Calculations on 4H-silicon carbide (P6<sub>3</sub>mc, hexagonal) with GGA-PBE yield an E<sub>f</sub> of -0.20 eV/atom. In experiments on it, the formation enthalpy is -66.6 kJ/mol, or -0.345 eV/atom (4H).
Calculations on YNiSi2 (Cmcm) with GGA-PBEsol yield an E<sub>f</sub> of -0.93 eV/atom.
With r²SCAN, we obtain for tetragonal Co1 La2 O2 S2 (P4<sub>2</sub>/nmc, tetragonal) a largest atomic magnetic moment of 2.23 μ_B, a saturation magnetization of 0.00 T and an E(lowest non-FM order) − E(FM) of -104 meV per magnetic atom.
With r2SCAN linear response, we obtain for orthorhombic Ba1 Fe2 S3 (Amm2, orthorhombic) a linear-response Curie–Weiss temperature Θ<sub>CW</sub> of -10 K.
Calculations on orthorhombic N2 U1 V1 (Pnma, orthorhombic) with r²SCAN yield an E<sub>f</sub> of -1.48 eV/atom.
With r²SCAN, we obtain for monoclinic Mn1 N5 V4 (Cm, monoclinic) a ρ of 6.34 g cm⁻³, a formation energy ΔE<sub>cp</sub> relative to the most competing phases of 43 meV atom⁻¹, a cohesive energy per atom of 5.74 eV/atom and a N(E<sub>F</sub>) of 0.13 per eV per atom.
With r²SCAN, we obtain for tetragonal Ba2 H2 Pt1 (I4/mmm, tetragonal) a volume per atom of 23.0 Å³/atom.
With r²SCAN, we obtain for orthorhombic Au1 Ga1 (Pnma, orthorhombic) a ρ of 12.48 g cm⁻³, a cohesive energy per atom of 3.35 eV/atom and a N(E<sub>F</sub>) of 0.24 per eV per atom.
Calculations on tetragonal Al1 Mn1 Si1 (P4/nmm, tetragonal) with r2SCAN+rVV10 yield an E<sub>f</sub> of -0.29 eV/atom.
Calculations on rhombohedral Cr1 Mn1 S2 (R3m, rhombohedral) with r²SCAN yield an E<sub>f</sub> of -0.89 eV/atom.
With GGA-PBE, we obtain for tetragonal Ge1 Ta2 (I4/mcm, tetragonal) a magnetic moment of 0.00 μB/atom.
Calculations on orthorhombic Al1 Ge1 Sc1 (Cmcm, orthorhombic) with r²SCAN yield an E<sub>f</sub> of -0.64 eV/atom.